## BH/Ru(101̄5), slab area 1.35 × 10⁻¹⁴ cm² per cell
rev-vdW-DF2 results
mean formation energy per adsorbate (0.7 per nm², against BH3(g) and H2(g)): -2.27 eV
mean formation energy per adsorbate (3.0 per nm², against BH3(g) and H2(g)): -2.21 eV
mean formation energy per adsorbate (5.9 per nm², against BH3(g) and H2(g)): -2.14 eV
mean formation energy per adsorbate (11.8 per nm², against BH3(g) and H2(g)): -1.98 eV
mean formation energy per adsorbate (14.8 per nm², against BH3(g) and H2(g)): -1.93 eV
mean formation energy per adsorbate (17.7 per nm², against BH3(g) and H2(g)): -1.86 eV

## SiH/W(110), slab area 1.14 × 10⁻¹⁴ cm² per cell
RPBE//rev-vdW-DF2 results
mean formation energy per adsorbate (0.9 per nm², against SiH4(g) and H2(g)): -1.40 eV
mean formation energy per adsorbate (2.6 per nm², against SiH4(g) and H2(g)): -1.41 eV
mean formation energy per adsorbate (5.3 per nm², against SiH4(g) and H2(g)): -1.42 eV
mean formation energy per adsorbate (7.9 per nm², against SiH4(g) and H2(g)): -1.36 eV
mean formation energy per adsorbate (10.5 per nm², against SiH4(g) and H2(g)): -1.16 eV
mean formation energy per adsorbate (12.3 per nm², against SiH4(g) and H2(g)): -0.92 eV